monoclinic (P21/c) Hf0.5Zr0.5O2 with Mg on 6.25% of the cation sites and W on 6.25% of the cation sites, stress-free, one quasi-random Hf14Zr14Mg2W2O64 cell
functional: r²SCAN+rVV10
ECN of W: 6.4
mean bond distance of W to its bonded neighbours: 1.971 Å
ECN of O: 3.3
mean bond distance of O to its bonded neighbours: 2.115 Å

strontium and tungsten co-doped Hf0.5Zr0.5O2, monoclinic P21/c polymorph, 3.12% and 3.12% of cation sites respectively, stress-free, Hf15Zr15SrWO64 SQS supercell, one configuration
functional: r²SCAN+rVV10
ECN of W: 6.3
mean bond distance of W to its bonded neighbours: 1.974 Å
ECN of O: 3.3
mean bond distance of O to its bonded neighbours: 2.129 Å